| Compound | Space group | System | Functional | B0 [GPa] | experiment |
|---|---|---|---|---|---|
| tetragonal magnesium cadmium nitride Mg₂CdN₂ | I4/mmm | - | DFT-r2SCAN | 112 | - |
| tetragonal BeCdGe₂As₄ | I4̄2m | - | r2SCAN+rVV10 | 70 | - |
| monoclinic CsSb₅S₈ | Cm | - | r2SCAN+rVV10 | 25 | - |
| triclinic lithium tungsten oxide Li₇W₅O₁₆ | P1 | - | r2SCAN+U+rVV10 | 91 | - |
| monoclinic silver magnesium gallium telluride AgMgGaTe₃ | Cm | - | DFT-r2SCAN | 42 | - |
| hcp Zn | P63/mmc | no spin | DFT-r2SCAN | 78 | Zn (P63/mmc): bulk modulus 59.8 GPa (300 K) |
| orthorhombic RbY(TeO₃)₂ | Pnma | - | DFT-r2SCAN | 27 | - |
| Mn3Pt5 | Cmmm | - | DFT-r2SCAN | 200 | - |
| AuIn3O6 | C2/m | - | r2SCAN+rVV10 | 100 | - |
| Mn3Se2S4 | P3m1 | - | DFT-r2SCAN | 26 | - |
| orthorhombic Sr-Pt-Sn compound SrPtSn | Pnma | - | DFT-r2SCAN | 77 | - |
| orthorhombic calcium praseodymium beryllium oxide CaPr₂BeO₅ | Pna2₁ | - | DFT-r2SCAN | 153 | - |
| orthorhombic Sc-Cu compound ScCu₃ | Pmmn | - | DFT-r2SCAN | 120 | - |
| monoclinic magnesium cadmium oxide Mg₅CdO₆ | C2/m | - | DFT-r2SCAN | 161 | - |
| orthorhombic Ba-Ni-Ga compound Ba₂NiGa | Amm2 | - | r2SCAN+rVV10 | 26 | - |
| monoclinic zinc nickel tantalum oxide Zn₂NiTa₂O₈ | C2/c | - | r2SCAN+U | 156 | - |
| PrRe4Si2 | Cmmm | - | DFT-PBEsol | 183 | - |
| VCoGe | Pnma | - | DFT-r2SCAN | 163 | - |
| pyrochlore terbium tin oxide | - | - | DFT-r2SCAN | 189 | - |
| triclinic copper zinc tungsten oxide CuZnW₂O₈ | P1 | - | r2SCAN+U | 126 | - |
| Hg4BeS5 | I-4 | - | DFT-r2SCAN | 65 | - |
| orthorhombic Ag-Al compound Ag₅Al₃ | Amm2 | - | DFT-r2SCAN | 108 | - |
| Ba5InI4 | I4/m | - | DFT-r2SCAN | 19 | - |
| orthorhombic dysprosium ruthenium telluride Dy₅Ru₂Te₂ | Cmcm | - | DFT-r2SCAN | 63 | - |
| SrGe2O5 | Cmce | - | DFT-r2SCAN | 123 | - |
| tetragonal Nb-Ni-Ga compound Nb₄NiGa | P4/mcc | - | DFT-r2SCAN | 186 | - |
| rhombohedral actinium iridium chloride Ac₄Ir₂Cl | R3̄m | - | r2SCAN+D4 | 37 | - |
| tetragonal Ti-Mo-Tl compound Ti₂MoTl | P4/mmm | - | DFT-r2SCAN | 136 | - |
| tetragonal yttrium copper antimonide YCuSb₂ | P4/nmm | - | DFT-r2SCAN | 76 | - |
| rhombohedral W-Ru-Ga compound WRu₄Ga₃ | R3̄m | - | DFT-r2SCAN | 252 | - |
| hexagonal Ba-Ir compound Ba₃Ir | P6₃/mcm | - | DFT-r2SCAN | 9 | - |
| Mn6O11(OH) | Cc | - | DFT-r2SCAN | 176 | - |